Calculated properties

[r²SCAN ΔSCF on r²SCAN+rVV10 geometries] 1 ML H(fcc)/Ru(0001), Cl atom (in ClF; bonded to F, and to Ru of the surface) of reacted ClF3 (split into ClF2 (on Ru) and F (on Ru)), surface coverage 0.99 nm⁻² (remark: its lab check passed, but had no case like this; other products may be lower): Cl 2p3/2 core-level binding energy (CLBE, Fermi-level reference, aligned to one measured peak) = 199.24 eV